LAK on r2SCAN geometries run on amorphous In-Zn oxide (In:Zn = 5:1), In atom (bonded to 5 O at 2.05 to 2.39 Å), defect-free, quenched sample 3 (remark: such values missed their lab check, which had only other elements; a learned potential made the glass) finished: ¹¹⁵In quadrupolar coupling constant C_Q = -322 MHz
HSE06 on r2SCAN geometries run on low-density non-crystalline InGaZnO4 (mass density 5.24 g/cm³), In atom (with a share of the trapped electrons; neighbours O at 2.06, 2.14 and 2.17 Å; nearest metal In at 2.84 Å; 1.57 Å from the defect) at an O vacancy with one H 4.2 Å away (charge -1; as H on metal; the missing O was bonded to 2 In and 1 Zn; the metals nearest to the vacant site are In at 1.6 Å, In at 1.8 Å, Zn at 2.2 Å, Zn at 2.6 Å and In at 3.4 Å) (remark: such values missed their lab check, which had only other elements; a learned potential made the glass; metals trap two of the electrons, and in HSE06 such forms are almost never as stable as charge +1) finished: ¹¹⁵In quadrupolar coupling constant C_Q = 315 MHz, EFG asymmetry parameter η = 0.29
DD-PBE0 on HSE06 geometries run on m-zirconium dioxide, Ta_{Zr}-O_{i}, charge 0, spin 1/2, about C1 symmetry, nucleus: Zr with 8 O at 2.08 to 2.36 Å, 2.11 Å from the atom with the most spin (remark: this charge is never the stable one; the isotropic part is numerically unsure by about 3 MHz; the isotropic part lacks core polarization) finished: isotropic ⁹¹Zr HFCC = 14.9 MHz
HSE06 run on single oxygen vacancy flanked by 2 N that substitute for 2 O, near the interface of amorphous SiO2 on amorphous InGaZnO4, 3.3 Å into the amorphous InGaZnO4 from interface 1 (remark: one site in one model; this method missed its lab check) finished: isotropic hyperfine coupling constant A_iso of the 14N nucleus with the most spin density, charge state +4 = 23.9 MHz
LAK on r2SCAN geometries run on cubic ZnS (F-43m) with I/(I+S) = 1.56% (4.0×10²⁰ cm⁻³), periodic array of neutral dopants, at the undoped r2SCAN lattice, no spin-orbit coupling (remark: not checked against measurements) finished: height of the Fermi level above the conduction band bottom in the undoped crystal with the same free-electron density and a uniform neutralising background = 0.680 eV
HSE06 + one-dimensional multiphonon theory run on wurtzite GaN (space group P63mc), Al on Ga's site next to Li on Ga's site, net spin 1 μB at charge -1 and 0 μB at charge -2 (remark: the carrier changes its orbital on the way; such values missed their lab check badly, and real capture can be far faster) finished: direct multiphonon electron capture cross-section at 300 K, charge state -1 = 2.2e-23 cm², direct multiphonon electron capture cross-section at 450 K, charge state -1 = 2.4e-22 cm², direct multiphonon rate coefficient for electron capture at T = 300 K into the defect with initial charge q = -1 = 5.7e-16 cm³/s, local Arrhenius activation energy of the electron-capture cross-section σ_n at about 300 K, trap charge -1 before capture = 0.14 eV
HSE06 on r2SCAN geometries run on BeO (beryllium oxide) (space group P6_3mc), wurtzite structure, in shear on (10-10) along [-12-10], other stresses relaxed (remark: on a coarse k-mesh that may miss the band edges) finished: bandgap at the r2SCAN peak stress = 8.51 eV
transition-state theory on HSE06//r2SCAN+rVV10 run on one Ti adatom on a diamond(111) surface whose top C atoms each carry one H (remark: the same calculation in r2SCAN+rVV10 missed its lab check on barriers; a barrier under about 0.01 eV isn't resolved; the prefactor is assumed, and may be tenfold off; only a scale, as the barrier is under 3 kT) finished: single-path hopping rate in the most favorable direction at 25 °C = 5.3e+12 s⁻¹, single-path hopping rate in the most favorable direction at 100 °C = 6.9e+12 s⁻¹, single-path hopping rate in the most favorable direction at 250 °C = 1e+13 s⁻¹, single-path hopping rate in the most favorable direction at 400 °C = 1.3e+13 s⁻¹
optB88-vdW//rev-vdW-DF2 run on reaction Hf(CH3O)(MeCp)2(CH3)(NH2)* → Hf(CH3O)(MeCp)2(CH3)* + NH2* on Hf/N-terminated HfN(100) (remark: the same calculation in rev-vdW-DF2 missed its lab check) finished: transition-state energy relative to the adsorbed reactant = 1.09 eV
rev-vdW-DF2 run on SiHCl3* → SiCl3* + H* on I-precovered, Si-terminated TaSi2(10-12) (6.5 I/nm²), 1.53 nm² cell (remark: this method missed its lab check on clean surfaces' barriers; the barrier may be too high, as the path starts above the reactants' lowest state; the surface itself rearranges; the layer rearranges into a higher form than its reference, and a lower one may exist; the search may have missed a lower arrangement of the layer) finished: apparent activation energy relative to the gas-phase reactant = 2.60 eV
PBE0-D3(BJ) on r2SCAN+rVV10 geometries run on LaAlO3 (amorphous), reaction Al-O + H2 → Al-H + H-O of one molecule with one Al-O bond, at one 1.76 Å bond picked for a low transition state, with the attacked Al bonded to 4 O, and the leaving O to 1 Al and 3 La at angles of 84°, 123° and 131° to the bond (remark: a learned potential made the glass) finished: theoretical E_LUMO − E_HOMO at Γ for the starting cell without the molecule = 5.87 eV, theoretical Γ–Γ gap of the periodic cell at the reactant-complex geometry = 5.87 eV
r²SCAN run on amorphous Ga-Zn oxide (Ga:Zn = 1:1), Zn atom (bonded to 4 O; to 5 O without the defect; 2.15 Å from the defect) at an O vacancy (charge +2; the missing O was bonded to 2 Ga and 2 Zn; nearest metals Ga at 1.8 Å, Ga at 2.0 Å, Zn at 2.1 Å, Zn at 2.6 Å and Zn at 3.4 Å) (remark: such values missed their lab check; a learned potential made the glass) finished: QCC C_Q for Zn-67 = 24.9 MHz, EFG asymmetry parameter η = 0.28